{"compound": "cleavage of the Si–O bond by aqueous OH⁻ in the SiF₃-OSiH₃ cluster model of SiO₂", "system": "4 further explicit waters, etchant at 1 mol/L, associative path", "method": "ωB97M-V/SMD//B3LYP-D4", "remark": "this method missed its lab check; no saddle was found, so a constrained structure stands in for it; in ωB97M-V/SMD it lies below a neighboring minimum, so is no barrier from that side", "first transition-state free energy with respect to infinitely separated reactants (silicon–oxygen bond formation and hydrogen transfer, 25 °C) [kJ mol⁻¹]": 29.0}
{"compound": "aqueous cleavage of the Si-P bond of SiF3-PH2 (a cluster model of phosphorus-doped silicon) by F⁻", "system": "3 further explicit waters, etchant at 1 mol/L, associative path", "method": "DLPNO-CCSD(T)/CBS//B3LYP-D4 plus ωB97M-V/SMD solvation", "remark": "this method missed its lab check; no saddle was found, so a constrained structure stands in for it; in ωB97M-V/SMD it lies below a neighboring minimum, so is no barrier from that side", "ΔG‡(TS1) vs. separated reactants (Si–F formation, 25 °C) [kJ mol⁻¹]": 36.4}
{"compound": "acid hydrolysis of the Ge–O bond in the SiGe cluster model GeH(SiH₃)₂-OH by aqueous H₃O⁺", "system": "3 further explicit waters, etchant at 1 mol/L, associative path", "method": "LC-ωPBE-D3(BJ)/SMD//B3LYP-D4", "remark": "this method missed its lab check; in ωB97M-V/SMD it lies below a neighboring minimum, so is no barrier from that side", "first transition-state free energy with respect to infinitely separated reactants (germanium–oxygen bond formation and hydrogen transfer, 25 °C) [kJ mol⁻¹]": 19.8}
{"compound": "OH⁻-induced Si–Si cleavage of SiF₃-SiH₂F in water (cluster model for Si)", "system": "3 further explicit waters, etchant at 1 mol/L, associative path", "method": "ωB97M-V/C-PCM//B3LYP-D4", "remark": "this method missed its lab check; no saddle was found, so a constrained structure stands in for it", "ΔG‡(TS1) vs. separated reactants (Si–O formation, 25 °C) [kJ mol⁻¹]": 36.4}
{"compound": "aqueous Si–C hydrolysis by H2O in SiC or SiCO modeled as a Si(OH)₃-CH₂SiH₃ cluster", "system": "6 further explicit waters, in pure water, associative path", "method": "ωB97M-V/C-PCM//B3LYP-D4", "remark": "this method missed its lab check; in ωB97M-V/SMD it lies below a neighboring minimum, so is no barrier from that side", "ΔG‡(TS1) vs. separated reactants (Si–O formation, 25 °C) [kJ mol⁻¹]": 60.3}
{"compound": "Si-O bond cleavage of SiF₂-O in ring SiF₂O(SiH₂O) (strained-SiO₂ cluster model) by H2O with H₃PO₄ assistance, in aqueous solution", "system": "3 further explicit waters, etchant at 1 mol/L, associative path", "method": "ωB97M-V/C-PCM//B3LYP-D4", "remark": "this method missed its lab check; no saddle was found, so a constrained structure stands in for it; in ωB97M-V/SMD it lies below a neighboring minimum, so is no barrier from that side", "ΔG‡(TS1) vs. separated reactants (Si–O formation, 25 °C) [kJ mol⁻¹]": 25.0}
{"compound": "reaction in water in which H₂O₂, acting with HF, oxidizes the Ge–Si bond of GeH₃-SiH₃ (a molecular model of SiGe)", "system": "3 further explicit waters, etchant at 1 mol/L, its parts already together, multistep oxidation", "method": "LC-ωPBE-D3(BJ)/SMD//B3LYP-D4", "remark": "this method missed its lab check; no saddle was found, so a constrained structure stands in for it; in ωB97M-V/SMD it lies below a neighboring minimum, so is no barrier from that side", "ΔG‡(TS1) vs. separated reactants (Si–O formation, 25 °C) [kJ mol⁻¹]": 112.5}
{"compound": "oxidation of the Ge-Ge bond of cluster-model germanium, Ge(GeH₃)₂(OH)-GeH₃, by H₂O₂ with added HF in water", "system": "3 further explicit waters, etchant at 1 mol/L, its parts already together, multistep oxidation", "method": "ωB97M-V/SMD//B3LYP-D4", "remark": "this method missed its lab check; no saddle was found, so a constrained structure stands in for it", "first transition-state free energy with respect to infinitely separated reactants (germanium–oxygen bond formation and hydrogen transfer, 25 °C) [kJ mol⁻¹]": 50.0}
{"compound": "wet chemical oxidation of the Si-Ge bond in SiGe (cluster model Si(GeH₃)(OH)F-GeH₃) by aqueous H₂O₂", "system": "3 further explicit waters, etchant at 1 mol/L, multistep oxidation", "method": "LC-ωPBE-D3(BJ)/SMD//B3LYP-D4", "remark": "this method missed its lab check; in ωB97M-V/SMD it lies below a neighboring minimum, so is no barrier from that side", "first transition-state free energy with respect to infinitely separated reactants (silicon–oxygen bond formation and hydrogen transfer, 25 °C) [kJ mol⁻¹]": 43.4}
{"compound": "cleavage of the Ge-H bond of GeH(SiH₃)₂-H (a cluster model of SiGe) by OH⁻ with N(CH₃)₄⁺ in aqueous solution", "system": "3 further explicit waters, etchant at 1 mol/L, its parts already together, direct path with no adduct", "method": "LC-ωPBE-D3(BJ)/SMD//B3LYP-D4", "remark": "this method missed its lab check; no saddle was found, so a constrained structure stands in for it", "free energy of TS1 (forming Ge-O, breaking Ge-H) relative to isolated reactants at 25 °C [kJ mol⁻¹]": 130.9}
{"compound": "the aqueous cleavage of the Ge-H bond of GeH2(SiH3)-H (a cluster model of SiGe) by OH⁻ with N(CH3)4⁺", "system": "3 further explicit waters, etchant at 1 mol/L, its parts already together, direct path with no adduct", "method": "ωB97M-V/C-PCM//B3LYP-D4", "remark": "this method missed its lab check; no saddle was found, so a constrained structure stands in for it", "free energy of TS1 (forming Ge-O, breaking Ge-H) relative to isolated reactants at 25 °C [kJ mol⁻¹]": 126.3}
{"compound": "Ge-O bond cleavage of Ge(OH)F₂-OSiH₃ (model of SiGe oxide) by H₂O₂ in water, O-O bond of the H₂O₂ preserved", "system": "3 further explicit waters, etchant at 1 mol/L, associative path", "method": "ωB97M-V/C-PCM//B3LYP-D4", "remark": "this method missed its lab check; no saddle was found, so a constrained structure stands in for it; in ωB97M-V/SMD it lies below a neighboring minimum, so is no barrier from that side", "ΔG‡(TS1) vs. separated reactants (Ge–O formation, 25 °C) [kJ mol⁻¹]": 21.0}